First-principles data

Measurements on SrCN2 (phase not stated) find a formation enthalpy of -72.5 kcal/mol (298 K). We ran RPA@r²SCAN on beta-SrCN2 (space group R-3m) and found that its formation energy is -0.9 eV/atom.
When Cu$_4$Zn$_2$Si$_2$SeS$_7$ (space group Pm) is calculated with TM (remark: doubtful: it includes the strain energy of another functional's geometry), the formation energy is -0.5 eV/atom.
When Mg$_2$SiO$_4$ (space group Cmc2$_1$) ((001)-plane biaxial strain: +2.4%, cell clamped out of plane) is calculated with SevenNet-l3i5 (machine-learned potential), the strain energy E$_s$ is 10.95 meV/atom and the average in-plane stress (tensile positive) is 7.494 GPa.
When Ga5BP6 (space group Pmm2) (on the lattice of Ga5BAs6) is calculated with HISS+SOC, the calculated minimum direct band gap is 2.179 eV.
When IrPtSi$_2$ (space group Pmc2$_1$) is calculated with LDA, the average DOS within approximately ±0.2 eV of the Fermi level is 0.146 states/eV per atom.
When Cd3Hg2Se5 (space group I-4m2) (-1% uniaxial strain along [100]) is calculated with GGA-PBEsol, the wavenumber of the lowest-lying optical phonon at the Brillouin zone centre (negative if imaginary) is 20.23 cm⁻¹.
Measurements on unstrained Ta2O5 (phase not stated) find an electronic permittivity of 4.84 (refractive index squared) and a refractive index of 2.24 (single crystal, at 514.5 nm). When Ta$_2$O$_5$ (space group C2/m) (biaxially strained by +2% in the (100) plane) is calculated with GGA-PBEsol, the wavenumber of the lowest-lying optical phonon at the Brillouin zone centre (negative if imaginary) is 109.0 cm⁻¹, the average high-frequency dielectric constant is 3.709 and the static refractive index n(0) averaged over directions is 1.926.
When Rb$_5$NaC$_2$O$_6$F$_2$ (space group Pm) is calculated with r²SCAN (remark: without LO-TO splitting), the highest phonon wavenumber at q = 0 (without LO–TO splitting) is 1435 cm⁻¹.